[HSEsol] Hg3In2Se6 (C2): energy of formation = -0.48 eV per atom